Task: estimate the AM05 result for the (100) NbAs2 surface (#12) (8.1 Å thick film) (remark: doubtful: it includes the strain energy of another functional's geometry).
Answer: specific surface energy 1.60 J/m2

Task: estimate the rev-vdW-DF2 result for Te_Sb^0 (next to 1 Se and 5 Te) in Bi2Sb2SeTe5 (#1) (pure-element reservoirs, 30-atom supercell).
Answer: defect formation enthalpy ΔH_f 0.93 eV